Calculated properties

## IGZO [P2/m], vacancy–vacancy defect pair (V_{O}–V_{Zn}), Ga and Zn ordered in rows, charge +1, spin 1/2, on the O site with 2 Ga and 2 Zn at a mean 1.99 Å, about C1 symmetry, nucleus: In with 6 O at 2.12 to 2.23 Å, 2.22 Å from the atom with the most spin
DD-PBE0 on HSE06 geometries results
remark: the isotropic part lacks core polarization
A_iso(¹¹⁵In): -202 MHz
anisotropic ¹¹⁵In hyperfine interaction constant b (A∥ = a + 2b): 2.80 MHz

## alpha-quartz silica, sodium interstitial, charge 0, spin 1/2, about C1 symmetry, nucleus: Si with 4 O at 1.69 to 1.76 Å, with the most spin
PBEsol on HSE06 geometries results
remark: this charge is never the stable one; the isotropic part lacks core polarization
isotropic part of the ²⁹Si hyperfine tensor: -1062 MHz
²⁹Si anisotropic hyperfine parameter b (with A∥ = a + 2b): -37.1 MHz

## a-HfO2 with an OH site density of 6.7 sites/nm², reaction Ru(tmm)(CO)3 → Ru(tmm)(CO)2* + CO (Ru(tmm)(CO)3 = tricarbonyl(trimethylenemethane)ruthenium) at a full inhibitor layer of trimethoxy(propyl)silane (bound by Si(nPr)(OMe)3 + H* → SiC5H13O2* + CH4O; 2.5 per nm²), 1.19 nm² periodic slab model
ωB97M-V//r2SCAN+rVV10 results
remark: not checked against measurements; from a constrained structure, not a true saddle; one patch of a glass that a learned potential made
transition-state energy relative to the separated reactants: 4.51 eV
activation barrier relative to the adsorbed state: 5.10 eV
change in transition-state energy due to the inhibitor (inhibited − uninhibited, most favorable site on each): 3.80 eV

## SiMe3Cl adsorbed on Si(100)-(2×1), with one NH2 and one H on each dimer, and every NH2 on the same side of the row, adsorbed without dissociation, 0.85/nm²
rev-vdW-DF2//r2SCAN+rVV10 results
remark: not checked against measurements
adsorption energy (negative if bound): -0.42 eV

## amorphous GaZnO_x (Ga/Zn = 2/1), O atom (neighbours Zn at 1.95 Å (which has 4 O), Zn at 1.98 Å (4 O), Zn at 2.09 Å (3 O), Zn at 2.09 Å (5 O); 2.67 Å from the defect) at interstitial H (charge -1; as H on metal; nearest metals Zn at 1.7 Å, Zn at 1.8 Å, Zn at 1.9 Å, Ga at 3.1 Å and Ga at 3.5 Å)
r2SCAN results
remark: such values missed their lab check; a learned potential made the glass; usually not the lowest form at this charge; includes a lasting rearrangement of the glass
¹⁷O NMR quadrupolar coupling parameter C_Q: 3.02 MHz
quadrupolar asymmetry parameter ηQ: 0.54

## (0001) surface of β-Si3N4 with NH2 and NH coverages of 6.0 and 6.0 nm⁻², surface Si atom (bonded to 3 N, and to S of the adsorbate; 1.4 Å below the adsorbate-free surface's top heavy atom) beside reacted atomic S (turned into H2NS (with NH2 from the slab, on Si)), 0.67 nm⁻² coverage
HSE06 ΔSCF on r2SCAN+rVV10 geometries results
remark: its lab check passed, but had no case like this; other products may be lower
Si 2p3/2 binding energy (referenced to the vacuum level of the adsorbate-free surface, calibrated to one measured line): 104.87 eV
Si 2p3/2 relative binding energy (substrate line set to zero): 0.19 eV

## outward diffusion of O at the Ru/Si-terminated CsCl-type RuSi(110) surface, 1.4 O atoms/nm², from its most stable site up to 2.15 Å deep to that on the surface
rev-vdW-DF2 results
remark: not checked against measurements
overall classical barrier height (ZPE excluded): 0.10 eV
change in the energy barrier on including zero-point energy: -0.02 eV
attempt frequency ν0 (T = 300 °C): 7.2e+12 s⁻¹

## cobalt disilicide [Fm-3m], CaF2 prototype, biaxial strain εxx = εyy > 0 with σzz = 0, z normal to (100)
PBEsol results
true stress averaged over the two in-plane directions at ε_biax = 12%: 24.5 GPa

## gaseous HfCp2(OMe), name: bis(cyclopentadienyl)(methoxo)hafnium
r2SCAN-D4//ωB97X-D3(BJ) results
remark: not checked against measurements
vertical ionization potential: 5.59 eV
adiabatic ionization energy (AIE): 5.52 eV

## amorphous mixed oxide of indium, gallium and zinc in the atomic proportions 1:4:1, Ga atom (bonded to 6 O; 3.15 Å from the defect) at an O vacancy holding two H (charge 0; as two H on metals; the missing O was bonded to 1 In and 2 Ga; nearest metals Ga at 2.1 Å, Ga at 2.4 Å, In at 2.5 Å, Ga at 2.9 Å and Ga at 3.3 Å)
LAK on r2SCAN geometries results
remark: such values missed their lab check; a learned potential made the glass; the sign means little, as η is near 1
C_Q(⁷¹Ga): -17.9 MHz

## reaction CH3CHO* + O* → CH2CHO* + OH* on the Ru(0001) surface
RPBE//rev-vdW-DF2 results
remark: not checked against measurements
ΔEr (each adsorbed species calculated separately): 0.39 eV

## clean Cu(111) surface, reaction [C5H4N]* + Hf(NMe2)4 → NMe2* + [C5H4N]Hf(NMe2)3* (Hf(NMe2)4 = tetrakis(dimethylamido)hafnium) at a full inhibitor layer of pyridine (bound by pyridine → C5H4N* + ½ H2; 4.7 per nm²), less one molecule per cell,, supercell area 1.48 nm², p_gas = 10 Pa
transition-state theory on r2SCAN+rVV10 results
remark: not checked against measurements; from a constrained structure, not a true saddle; the final products' energy is unknown; with estimated vibrations
log10 of the site-normalised net rate (s⁻¹) at 150 °C, parallel reactions not considered: -21.7
log10 of the site-normalised net rate (s⁻¹) at 250 °C, parallel reactions not considered: -18.6
log10 of the site-normalised net rate (s⁻¹) at 350 °C, parallel reactions not considered: -16.5

## hydroxylated (010) surface of β-Ga2O3 with terminal and bridging OH densities of 5.8 and 5.8 nm⁻², respectively, reaction O-H* + InCp → O-In* + CpH (first ligand exchange), 1.37 nm² simulation cell
r2SCAN+rVV10 results
In–O distance for the bond formed in the reaction, in the product: 2.21 Å

## the reaction CH3N* → CH2N* + H* on Si-terminated Mo5Si3(110)
optB88-vdW//rev-vdW-DF2 results
remark: not checked against measurements
ΔEr (each adsorbed species calculated separately): 0.32 eV

## 4H-SiC [P63mc], Zn on Si's site, 4H polytype, charge +1, spin 3/2, on the hexagonal site of Si, about C3v symmetry, nucleus: Si with 4 C at 1.87 to 1.88 Å, 1.87 Å from the atom with the most spin, mean of 3 alike
PBEsol on HSE06 geometries results
Voronoi spin population of the atom: 0.011 electrons

## H diffusion into the Rh(100) surface, 1.7 × 10¹⁴ H atoms/cm², migration from the most favorable site no deeper than 2.15 Å to the most favorable one 2.15–4.3 Å deep
BEEF-vdW on rescaled rev-vdW-DF2 geometries results
overall classical barrier height (ZPE excluded): 0.36 eV

## SiMe3(NEt2) adsorbed on hydroxylated α-Al2O3(0001), with 15.3 bridging OH per nm², adsorbed without dissociation, 0.73/nm²
rev-vdW-DF2//r2SCAN+rVV10 results
remark: not checked against measurements
adsorption energy (negative if bound): -0.71 eV

## amorphous In-Ga-Zn oxide (In:Ga:Zn = 2:1:1), Zn atom (bonded to 4 O at 1.87 to 2.10 Å), defect-free, quenched sample 5
r2SCAN with semicore states results
remark: such values missed their lab check; a learned potential made the glass
⁶⁷Zn quadrupolar coupling constant C_Q: -21.7 MHz

## zinc-blende Si0.5Ge0.5, boron–vacancy defect pair (B_{Ge}–V_{Si}), an ordered alloy, charge 0, spin 1/2, about Cs symmetry, nucleus: Si with 4 Ge at 2.40 to 2.41 Å, 6.08 Å from the atom with the most spin, mean of 2 alike
r2SCAN on HSE06 geometries results
remark: the isotropic part lacks core polarization
isotropic part of the ²⁹Si hyperfine tensor: -15.0 MHz
²⁹Si anisotropic hyperfine parameter b (with A∥ = a + 2b): -2.61 MHz

## gaseous iBu, name: isobutyl radical
ωB97M-V//ωB97X-D3(BJ) results
contribution of carbon 2p atomic orbitals to the molecular orbital holding the excess electron in the relaxed anion: 81 %
contribution of carbon 2s atomic orbitals to the molecular orbital holding the excess electron in the relaxed anion: 8 %
contribution of hydrogen 1s atomic orbitals to the molecular orbital holding the excess electron in the relaxed anion: 7 %
proportion of the added electron's orbital lying outside the occupied shells of the free atoms at the optimized anion geometry: 4 %
r_rms of the extra electron's orbital in the relaxed anion: 1.7 Å

## anatase TiO2 [I41/amd], Hf on Ti's site, in the growth that favours it most, with chemical potentials relative to the elements of -3.43 eV for Hf and -2.02 eV for Ti
r2SCAN with HSE06 band edges results
remark: not checked against measurements
defect formation energy at the valence band maximum (q = 0): 0.43 eV
formation energy with the Fermi level at midgap: 0.43 eV

## gallium nitride [P63mc], Mn replacing Ga at a screw-type threading dislocation with a c-type Burgers vector, Burgers vector b = [0001], ξ ∥ [0001], most stable core structure found, defect spacing of 10.4 Å along the dislocation line
dielectric-dependent r2SCAN hybrid on r2SCAN geometries results
remark: the same calculation in r2SCAN missed its lab check in Si
defect–dislocation interaction energy at EF = Eg/2 above the VBM, attraction counted as positive, charge +1 at the core and 0 in bulk: 1.69 eV

## clean Mo(110) surface, MoO2Cl2 adsorbed on a full inhibitor layer of butyl(dimethylamino)dimethylsilane (bound by SiMe2(nBu)(NMe2) → SiC8H20N* + ½ H2; 2.0 per nm²), less one molecule per cell,, 1.54 nm² periodic slab model
r2SCAN+rVV10 results
shortest adsorbate–surface O–Mo distance (O of the adsorbate, Mo of the surface): 2.05 Å
shortest Mo–Mo distance between the molecule and the surface: 2.55 Å
height of the precursor Mo atom above the topmost heavy atom of the undisturbed layer: -2.6 Å
q_Bader of the adsorbed molecule: -2.00 e

## IrAl [Pm-3m], isolated 1.05 nm thick (100) slab, 7 atomic planes, top and bottom surfaces terminated by aluminum
r2SCAN results
remark: magnetic here, unlike the bulk, perhaps spuriously
density of states at the Fermi level: 0.244 states/(eV atom)

## hydroxylated (-111) surface of monoclinic ZrO2, with 4.5 bridging OH groups per nm², reaction [C5H13O2Si]* + Hf(NMe2)4 → NMe2* + [C5H13O2Si]Hf(NMe2)3* (Hf(NMe2)4 = tetrakis(dimethylamido)hafnium) at a full inhibitor layer of trimethoxy(propyl)silane (bound by Si(nPr)(OMe)3 + H* → SiC5H13O2* + CH4O; 2.3 per nm²), supercell area 1.33 nm², p_gas = 10 Pa
transition-state theory on optB88-vdW//r2SCAN+rVV10 results
remark: not checked against measurements; from a constrained structure, not a true saddle; with estimated vibrations
log10 of the first-order rate constant for reaction of the adsorbed species, in s⁻¹, at 250 °C: -31.4